First-principles data

compound; case; method; remark; O–O bond length [angstrom]; highest harmonic vibrational frequency of the defect atoms (host fixed) [1/cm]; mean q_Bader of that O [e]
an interstitial O2 molecule in amorphous InGaZnO4 (cooled at 3 K/ps); charge -1, as a superoxide ion, with O bonded to Zn at 2.33 Å, and O bonded to Ga at 2.10 Å, Zn at 2.27 Å; r2SCAN meta-GGA; a learned potential made the glass; 1.330; 1148; -0.41